Simulation summary

According to transition-state theory on optB88-vdW//r²SCAN+rVV10, H2 adsorbed on a full inhibitor layer of (dimethylamino)trimethylsilane (bound by SiMe3(NMe2) + H* → SiC3H9* + C2H7N; 3.0 per nm²) on hydroxylated m-ZrO$_{2}$(-111) surface (4.5 bridging OH/nm²) (surface cell area 1.33 nm²) (remark: r2SCAN+rVV10 missed its lab check on layers' densities and losses) has a base-10 logarithm of the rate constant for desorption of the intact molecule in s⁻¹ at 150 °C of 11.2, a base-10 logarithm of the rate constant for desorption of the intact molecule in s⁻¹ at 250 °C of 11.1, a base-10 logarithm of the rate constant for desorption of the intact molecule in s⁻¹ at 350 °C of 11.1 and a base-10 logarithm of the rate constant for desorption of the intact molecule in s⁻¹ at 450 °C of 11.0.
According to scalar-relativistic PBE0, a pair of neutral Zr and Bi atoms in vacuum (pair energy minus the sum of the isolated-atom energies, lowest state found) (remark: not checked against measurements) has an interatomic potential energy U(r) at r = 0.8 Å of 755.5 eV, an interatomic potential energy U(r) at r = 0.9 Å of 467.0 eV and an interatomic potential energy U(r) at r = 1 Å of 298.9 eV.
According to HSE06 (relaxed in HSE06), interstitial O in non-crystalline In-Zn oxide of metal ratio In:Zn = 2:1 (at a site where it rests at charge 0 as a peroxide ion, with O bonded to Zn at 2.02 Å, In at 2.31 Å, and O bonded to In at 2.12 Å, Zn at 2.15 Å, Zn at 2.16 Å) (remark: a learned potential made the glass; not checked against measurements, and a related check on crystals missed; one site in one model; a lower form of another sort isn't counted) has a transition level ε(−/0) measured down from the CBM of 0.02 eV, a transition level ε(2−/−) measured down from the CBM of 1.03 eV, a transition level ε(−/0) measured from the VBM of 1.88 eV and a transition level ε(2−/−) measured from the VBM of 0.88 eV.
According to r2SCAN, In at the Cu(111)‖3C-SiC(111) coincidence interface, SiC being Si-terminated (one impurity atom per 0.72 nm², near-coincidence match of 13:9 surface cells, in-plane rotation 13.9°, misfit accommodated by straining SiC -1.4% and -1.4%) (remark: this method missed its lab check; an idealized interface, with no sites tried inside the SiC; the conductor would break within itself first; includes a transfer of charge that parted faces wouldn't have) has a Rice-Wang change in work of separation per solute atom, solute on the SiC fracture surface (negative if embrittling) of -1.56 eV and a segregation-induced change in W$_{sep}$ per unit area (solute staying on the SiC fracture surface) of -0.35 J m-2.
At the r²SCAN+rVV10//rev-vdW-DF2 level, cyclo[CH(SiCl)CHCHCHCH]* ⟶ cyclo[CH(Si)CHCHCHCH]* + Cl* on Mo$_{3}$Si(110) with Si termination (remark: not checked against measurements) shows a ΔE$_{rxn}$ (species adsorbed separately) of 0.43 eV.
At the LDA level, polar orthorhombic (Pca21) Hf$_{0.5}$Zr$_{0.5}$O$_{2}$ with La on 6.25% of the cation sites and compensating vacancies on 1.56% of the O sites ((111) thin film under -1% epitaxial strain, equal biaxial, one Hf$_{15}$Zr$_{15}$La$_{2}$O$_{63}$ SQS supercell, single-domain, Cartesian 1 along the longest lattice vector of the polar cell, 3 along +P with fluorite as the zero of polarization) (remark: not checked against measurements) shows an elastic tensor component C$_{11}$ of 398 GPa, an elastic tensor component C$_{22}$ of 374 GPa, an elastic tensor component C$_{33}$ of 368 GPa, an elastic tensor component C$_{23}$ of 135 GPa, an elastic tensor component C$_{13}$ of 138 GPa and an elastic tensor component C$_{12}$ of 168 GPa.
At the r2SCAN level, the vacancy-H pair (V$_{N}$–H$_{i}$) in α-gallium nitride (charge 0, Cs symmetry, local vibrational mode: the 2nd highest of 3, a bend or wag of H across its bonds to Ga and Ga) shows a kinetic energy distribution (KED) fraction for the H atom in the defect of 0.79, a fraction of the mode's kinetic energy on a nearby N atom (larger contribution of 2 such atoms) of 0.07, a normalised kinetic energy distribution (KED) weight of the N atom contributing less to the mode out of 2 nearby of 0.07 and a vibration angle of the defect's H atom with respect to the c-axis of 81 degrees.
At the r²SCAN+rVV10 level, the reaction O-[C3H9Si]* + AlMe2(OiPr) → O-AlMe(OiPr)* + [C3H9Si]Me (AlMe2(OiPr) = isopropoxodimethylaluminium) at a full inhibitor layer of (dimethylamino)trimethylsilane (bound by SiMe3(NMe2) + H* → SiC3H9* + C2H7N; 2.8 per nm²) on a-SiO$_{2}$ slab with 4.1 surface OH per nm² (surface cell area 1.45 nm²) (remark: one patch of a glass that a learned potential made; the slab has a lower form) shows a transition-state Si–C distance (reacting atoms) of 2.52 Å, a transition-state Al–O distance (reacting atoms) of 1.88 Å, a transition-state Si–O distance (reacting atoms) of 2.10 Å and a transition-state Al–C distance (reacting atoms) of 2.03 Å.
At the PBE0-D3(BJ)/SMD//B3LYP-D4 with no outer waters level, the aqueous equilibrium [Ru(H2O)6]³⁺ + Br⁻ ⇌ [RuBr(H2O)5]²⁺ + H2O (remark: the same calculation in ωB97M-V/SMD missed its lab check; the method's mean absolute error on like measurements is 8.8 log units) shows a log10 of the association constant at 25 °C of 13.6.
According to ωB97M-V//ωB97X-D3(BJ), the gas-phase dissociation GaBr3(NCMe)⁺ → GaBr3 + MeCN⁺ (NCMe: acetonitrile) (remark: not checked against measurements) has an E$_{diss}$ at 0 K of 3.54 eV.
According to ωB97M-V/C-PCM//B3LYP-D4, the aqueous InCl$_{2}$(H$_{2}$O)-SbH$_{2}$ + HBr reaction (In–Sb cleavage, InSb cluster model) (3 extra explicit H2O, [preassociated etchant] = 1 M, via initial coordination of the entering group to the metal) (remark: this method missed its lab check; includes the metal's uptake of water; the metal may hold too few waters) has a ΔG(separated reactants → product complex) at 25 °C of -9.6 kJ mol⁻¹.
According to CCSD(T)//ωB97X-D3(BJ), the gas-phase dissociative electron attachment e⁻ + CoCp(CO) → CoCp⁻ + CO (remark: not checked against measurements; some of this molecule's thresholds have a large triples correction; a structure keeps a stray imaginary mode) has a thermodynamic threshold (T = 0 K) of 1.25 eV.
At the RPBE at r²SCAN's lattice level, the B-H pair (B$_{Be}$–H$_{i}$) in wurtzite beryllium oxide (space group P6$_{3}$mc, no. 186) (charge -2, C1 symmetry, local vibrational mode: the highest of 3, mainly a stretch of B-H) shows a wave number within the harmonic approximation of 2939 cm^-1.
According to r2SCAN, an In atom (bonded to 5 O; to 6 O without the defect; 2.82 Å from the defect) at interstitial H (charge +1; as a hydroxyl; nearest metals Zn at 2.5 Å, In at 2.7 Å, In at 2.8 Å, In at 3.2 Å and In at 3.2 Å) in amorphous In-Ga-Zn oxide (In:Ga:Zn = 2:1:1) (remark: not checked against measurements; a learned potential made the glass; without the cell's charged background, about 0.2 eV higher per unit of positive charge; with the core hole its sign may differ) has an initial-state ΔBE(In 1s) vs. the In mean in the defect-free film of 0.80 eV and an initial-state contribution to the In 1s binding energy shift, referenced to the same atom with no defect present of 0.30 eV.
At the ωB97X-D3(BJ) level, gaseous W(tBu)F5 (name: (tert-butyl)pentafluorotungsten) shows a ZPVE of 3.677 eV.
At the rev-vdW-DF2//r²SCAN+rVV10 level, the etch step *AlF3 + *O + HF(g) + H2O(g) → *AlF3-F + *O-H + H2O(g) (HF splitting its H-F bond over AlF3 and O, with H2O as the proton's relay) on fluorinated α-Al2O3(0001), with 15.3 bridging F per nm² (cell area 1.37 nm²) (remark: not checked against measurements; a lower path may exist; a surface atom is also pulled from its site) shows an intrinsic activation barrier (referenced to the adsorbed reactants) of 3.08 eV, a relative TS energy (separated reactants = 0) of 2.43 eV and a reverse barrier from the adsorbed products of 3.02 eV.
According to ωB97X-D3(BJ), gaseous RhCp(C2H4)⁺ (doublet, cation of: (cyclopentadienyl)(ethylene)rhodium) has a distance from the Rh centre to the nearest ligand C atom of 2.133 Å, a center-to-ligand d$_{max}$(Rh–C) of 2.237 Å and a C2H4-Rh-Cp angle of 135 degrees.
At the PBE0-D3(BJ)//ωB97X-D3(BJ) level, the gas-phase DI channel e⁻ + GeFBr$_{2}$ → 2e⁻ + GeBr$_{2}$⁺ + F (remark: not checked against measurements) shows a thermodynamic threshold (T = 0 K) of 12.77 eV.
According to harmonic transition-state theory on r²SCAN+rVV10//rev-vdW-DF2, HCO* → CH* + O* on Mo(111) (remark: the same calculation in rev-vdW-DF2 missed its lab check on barriers) has a lg(k$_{fwd}$/s⁻¹) at 200 °C of 8.0, a lg(k$_{fwd}$/s⁻¹) at 300 °C of 8.9, a lg(k$_{fwd}$/s⁻¹) at 400 °C of 9.5 and a log10 of the reverse rate constant in s⁻¹ at 300 °C, per site at unit coverages of -4.9.
At the r²SCAN + transition-state theory with a kT/h prefactor level, V_O near the a-Hf$_{0.5}$Zr$_{0.5}$O$_{2}$/a-SiO$_{2}$ interface (1.2 Å into the amorphous Hf0.5Zr0.5O2 from interface 1, total charge +1, reaction: H in the O vacancy → the vacancy + H on a nearby anion) (remark: one path at one site in one model; not checked against measurements) shows a lg(k$_{f}$/s⁻¹), ZPE-corrected, at 125 °C of -25.4, a lg(k$_{f}$/s⁻¹), ZPE-corrected, at 400 °C of -9.5, a log10 of the ZPE-corrected reverse rate constant in s⁻¹ at 125 °C of 6.9 and a log10 of the ZPE-corrected reverse rate constant in s⁻¹ at 400 °C of 9.6.
According to r²SCAN+rVV10, an unsupported (101) nanosheet comprising 8 cationic layers of orthorhombic Pca21-Hf$_{0.5}$Zr$_{0.5}$O$_{2}$ (polar c axis, alternating Hf/Zr planes, 2 × (O → 2 F) per 37 Å² surface cell on each side) (remark: not checked against measurements; it may have no barrier to the lower form; only metastable) has a mean bond length of F bound to 1 cation (at the polarization's negative face) of 1.89 Å, a mean Bader charge of F bound to 1 cation (at the polarization's negative face) of -0.67 e, a ⟨d$_{M}$–F⟩ for μ_2-F at the negative polar surface of 2.15 Å, a ⟨q$_{Bader}$⟩ of F bound to 2 cations at the P− face of -0.76 e, a ⟨d$_{M}$–O⟩ for μ_3-O at the negative polar surface of 2.06 Å and a ⟨q$_{Bader}$⟩ of O bound to 3 cations at the P− face of -1.30 e.
According to ωB97M-V//ωB97X-D3(BJ), gaseous ZnCl2 (name: zinc dichloride) has an energy change of the cation on relaxation from the neutral geometry of -0.01 eV and an anion energy change on optimisation from the neutral molecule's geometry of -0.92 eV.
According to r²SCAN ΔSCF on HSE06 geometries, an N atom (bonded to 3 Si at 1.71 to 1.83 Å; 6.3 Å from the defect's centre; 5.7 Å into the amorphous Si3N4 from the interface at the metal face (0001) of Al0.25Ga0.75N) at interstitial H (charge +1; 1.5 Å into the amorphous Si3N4 from the interface at the metal face (0001) of Al0.25Ga0.75N) in a stack of Si$_{3}$N$_{4}$/Al$_{0.25}$Ga$_{0.75}$N structure with polar interfaces (remark: atoms' shifts narrowly missed their lab check; one small model of the interface; includes this model's interface dipole) has an E$_{B}$(N 1s) − ⟨E$_{B}$⟩(N 1s inside defect-free Al$_{0.25}$Ga$_{0.75}$N) of 0.45 eV.
According to scalar-relativistic LDA, a pair of neutral Ba and Ta atoms in vacuum (lowest-lying state found, central collision (b = 0), energy in the centre-of-mass frame) (remark: not checked against measurements) has a r$_{min}$ at 300 eV of 1.005 Å, a r$_{min}$ at 1000 eV of 0.752 Å and a r$_{min}$ at 3000 eV of 0.556 Å.